Computed values

When MgTe (Cmcm) is calculated with r2SCAN+rVV10, the m_e* is 0.46 m_0.

When monoclinic RhNaP₂O₇ (No. 4) is calculated with r2SCAN, the m_e* is 1.30 m_0.